{"compound": "the gas-phase protolysis WH2Cp2 + HCOOH → WH2(HCOO)Cp + CpH", "method": "transition-state theory with Eckart tunneling on r²SCAN-D4//ωB97X-D3(BJ)", "remark": "the same calculation in ωB97M-V missed its lab check on rates", "log₁₀ of the rate coefficient in cm³ molecule⁻¹ s⁻¹ at 100 °C in the high-pressure limit": -31.1, "log₁₀ of the rate coefficient in cm³ molecule⁻¹ s⁻¹ at 200 °C in the high-pressure limit": -27.6, "log₁₀ of the rate coefficient in cm³ molecule⁻¹ s⁻¹ at 300 °C in the high-pressure limit": -25.3, "log₁₀ of the rate coefficient in cm³ molecule⁻¹ s⁻¹ at 400 °C in the high-pressure limit": -23.6}
{"compound": "the gas-phase protolysis MoOCl4 + (CH3)3CNH2 → MoO((CH3)3CNH)Cl3 + HCl", "method": "transition-state theory with Eckart tunneling on PW6B95-D3(BJ)//ωB97X-D3(BJ)", "remark": "the same calculation in ωB97M-V missed its lab check on rates", "log₁₀ of the rate coefficient in cm³ molecule⁻¹ s⁻¹ at 100 °C in the high-pressure limit": -19.2, "log₁₀ of the rate coefficient in cm³ molecule⁻¹ s⁻¹ at 200 °C in the high-pressure limit": -18.4, "log₁₀ of the rate coefficient in cm³ molecule⁻¹ s⁻¹ at 300 °C in the high-pressure limit": -17.9, "log₁₀ of the rate coefficient in cm³ molecule⁻¹ s⁻¹ at 400 °C in the high-pressure limit": -17.4}
{"compound": "silylation channel of the gas-phase GeCl₄ + SiH₂Cl₂ reaction leading to GeCl₃SiHCl₂ + HCl", "method": "transition-state theory with Eckart tunneling on r²SCAN-D4//ωB97X-D3(BJ)", "remark": "not checked against measurements", "log₁₀ of the rate coefficient in cm³ molecule⁻¹ s⁻¹ at 100 °C in the high-pressure limit": -45.3, "log₁₀ of the rate coefficient in cm³ molecule⁻¹ s⁻¹ at 200 °C in the high-pressure limit": -38.7, "log₁₀ of the rate coefficient in cm³ molecule⁻¹ s⁻¹ at 300 °C in the high-pressure limit": -34.4, "log₁₀ of the rate coefficient in cm³ molecule⁻¹ s⁻¹ at 400 °C in the high-pressure limit": -31.3}
{"compound": "gas-phase abstraction Ru(dmpd)2 + CH3 → Ru(CH3C(CH2)CHC(CH2)CH2)(dmpd) + CH4", "system": "dmpd: 2,4-dimethylpentadienyl", "method": "transition-state theory with Eckart tunneling on ωB97M-V//ωB97X-D3(BJ)", "remark": "not checked against measurements", "log₁₀ of the rate coefficient in cm³ molecule⁻¹ s⁻¹ at 100 °C in the high-pressure limit": -18.2, "log₁₀ of the rate coefficient in cm³ molecule⁻¹ s⁻¹ at 200 °C in the high-pressure limit": -17.3, "log₁₀ of the rate coefficient in cm³ molecule⁻¹ s⁻¹ at 300 °C in the high-pressure limit": -16.6, "log₁₀ of the rate coefficient in cm³ molecule⁻¹ s⁻¹ at 400 °C in the high-pressure limit": -16.0}
{"compound": "homogeneous gas reaction RhCl(CO)₂ + SiF₂ → Rh(SiClF₂)(CO)₂ (bond insertion)", "method": "transition-state theory with Eckart tunneling on ωB97M-V//ωB97X-D3(BJ)", "remark": "this method missed its lab check on rates; in ωB97M-V at 300 °C it's limited by collisions, so only an upper bound; overstated, as the saddle lies below the reactants; may be far slower at low pressure", "log₁₀ of the rate coefficient in cm³ molecule⁻¹ s⁻¹ at 100 °C in the high-pressure limit": -9.5, "log₁₀ of the rate coefficient in cm³ molecule⁻¹ s⁻¹ at 200 °C in the high-pressure limit": -9.5, "log₁₀ of the rate coefficient in cm³ molecule⁻¹ s⁻¹ at 300 °C in the high-pressure limit": -9.4, "log₁₀ of the rate coefficient in cm³ molecule⁻¹ s⁻¹ at 400 °C in the high-pressure limit": -9.4}
{"compound": "the gas-phase silylation TiI4 + SiH2Cl2 → Ti(SiHCl2)I3 + HI", "method": "transition-state theory with Eckart tunneling on ωB97M-V//ωB97X-D3(BJ)", "remark": "not checked against measurements", "log₁₀ of the rate coefficient in cm³ molecule⁻¹ s⁻¹ at 100 °C in the high-pressure limit": -39.6, "log₁₀ of the rate coefficient in cm³ molecule⁻¹ s⁻¹ at 200 °C in the high-pressure limit": -34.1, "log₁₀ of the rate coefficient in cm³ molecule⁻¹ s⁻¹ at 300 °C in the high-pressure limit": -30.5, "log₁₀ of the rate coefficient in cm³ molecule⁻¹ s⁻¹ at 400 °C in the high-pressure limit": -28.0}
{"compound": "the gas-phase protolysis SiH2Cl2 + HCOOH → SiHCl2OCHO + H2", "method": "transition-state theory with Eckart tunneling on PBE0-D3(BJ)//ωB97X-D3(BJ)", "remark": "the same calculation in ωB97M-V missed its lab check on rates", "log₁₀ of the rate coefficient in cm³ molecule⁻¹ s⁻¹ at 100 °C in the high-pressure limit": -25.6, "log₁₀ of the rate coefficient in cm³ molecule⁻¹ s⁻¹ at 200 °C in the high-pressure limit": -23.3, "log₁₀ of the rate coefficient in cm³ molecule⁻¹ s⁻¹ at 300 °C in the high-pressure limit": -21.8, "log₁₀ of the rate coefficient in cm³ molecule⁻¹ s⁻¹ at 400 °C in the high-pressure limit": -20.8}
{"compound": "gas-phase reaction SiCl3(CH2CH2CH3) + Si(NH2)3 → SiCl2(CH2CH2CH3) + SiCl(NH2)3", "system": "second reactant: a molecular model of a K centre, which is a threefold Si with an unpaired electron; surface modeled: silicon nitride", "method": "transition-state theory with Eckart tunneling on ωB97M-V//ωB97X-D3(BJ)", "remark": "not checked against measurements", "log₁₀ of the rate coefficient in cm³ molecule⁻¹ s⁻¹ at 100 °C in the high-pressure limit": -21.3, "log₁₀ of the rate coefficient in cm³ molecule⁻¹ s⁻¹ at 200 °C in the high-pressure limit": -20.1, "log₁₀ of the rate coefficient in cm³ molecule⁻¹ s⁻¹ at 300 °C in the high-pressure limit": -19.3, "log₁₀ of the rate coefficient in cm³ molecule⁻¹ s⁻¹ at 400 °C in the high-pressure limit": -18.7}